First-principles data

ZrSe [Cmcm] | HSE06 | density of states within about 0.4 eV of the Fermi level: 0.306 states/eV per atom